{"compound": "Mg4TiAg", "space_group": "P4/mmm", "system": "on the lattice of Mg4ScAg", "method": "PBEsol+DMFT", "largest local d moment surviving at long times in the paramagnet [Bohr magnetons]": 1.012, "instantaneous d-shell moment (maximum over sites) [Bohr magnetons]": 2.038, "m*/m_band": 1.754}
{"compound": "BaMgAsH", "space_group": "P3m1", "method": "DD-r²SCANH", "computed band-gap energy [eV]": 2.90}
{"compound": "GdBr2I", "space_group": "Cmcm", "method": "DD-r²SCANH", "total magnetic moment per atom [μB/atom]": 1.75}
{"compound": "tetragonal AgLi2PS4", "space_group": "I-42m", "system": "under +2.25% shear between [100] and [001]", "method": "PBEsol", "energy relative to the unstrained structure [meV per atom]": 0.454, "stress in shear [GPa]": 0.336}
{"compound": "cubic HfRh2Zn", "space_group": "Fm-3m", "method": "PBEsol+DMFT", "largest local d moment surviving at long times in the paramagnet [Bohr magnetons]": 0.020, "instantaneous d-shell moment (maximum over sites) [Bohr magnetons]": 1.157, "m*/m_band": 1.041}
{"compound": "SrCd2F6", "space_group": "P-31m", "method": "SOGGA", "bulk modulus [GPa]": 60}
{"compound": "monoclinic ZrTiO4", "space_group": "Pc", "method": "PBEsol", "mean atomic volume [Å³ per atom]": 10.8}
{"compound": "monoclinic K2AuCuSe2", "space_group": "C2/m", "method": "PBEsol", "computed smallest valence-to-conduction band gap at the same k-point [eV]": 1.328}
{"compound": "tetragonal Ir4Pt2NiRhAl4", "space_group": "I4mm", "method": "vdW-DF3-opt1", "mean atomic volume [Å³ per atom]": 13.7}
{"compound": "orthorhombic Ti2AgAl3", "space_group": "Cmmm", "system": "under biaxial strain of -0.75% in the (010) plane", "method": "PBEsol", "min. optical phonon freq. at Γ (imag. as negative) [cm⁻¹]": 118.8}
{"compound": "rhombohedral LaY2Si6", "space_group": "R-3m", "method": "r²SCAN-L", "near-Fermi-level density of states (DOS, window half-width ≈ 0.2 eV) [states/eV per atom]": 0.621}
{"compound": "orthorhombic Bi2S2Se", "space_group": "Immm", "method": "PET-OMat-S+D3(BJ) (machine-learned potential)", "formation energy from the elements [eV/atom]": -0.37}